Simulation summary

We ran PET-OMat-S+D3(BJ) (machine-learned potential) on ordered WS1.5Se0.5 (No. 31) and found that its energy relative to the Pmm2 order is -2.676 meV/atom. When ordered BaHf0.5Ti0.5O3 (No. 123) is calculated with DFT-r2SCAN (remark: doubtful: the cells may differ in a second way, such as a distortion that only some of them made, so their differences needn't come from the stated change), the energy relative to the Pmm2 order is 5.136 meV/atom. When ordered Hg0.5Cd0.5Se0.5Te0.5 (No. 17) is calculated with r2SCANh (remark: doubtful: it includes the strain energy of another functional's geometry), the energy relative to the Pmm2 order is -0.681 meV/atom. When Nb4AsP3 (Cm) is calculated with DFT-PBE, the energy relative to the Pmm2 order is 5.097 meV/atom. We ran PET-OMAD-S (machine-learned potential) on ordered SrHf0.5Ti0.5O3 (No. 123) (remark: doubtful: the cells may differ in a second way, such as a distortion that only some of them made, so their differences needn't come from the stated change) and found that its energy relative to the Pmm2 order is 0.850 meV/atom. We ran DFT-PBEsol on ordered PbZr0.5Ti0.5O3 (No. 38) (remark: doubtful: it includes the strain energy of another functional's geometry) and found that its energy relative to the Pmm2 order is 5.068 meV/atom. When ordered Sc0.5In0.25Ga0.25N (No. 69) is calculated with DFT (LDA), the energy relative to the Pmm2 order is 6.360 meV/atom. We ran SCAN on InGaAsSb (Pm) (remark: doubtful: it includes the strain energy of another functional's geometry) and found that its energy relative to the Pmm2 order is 2.968 meV/atom.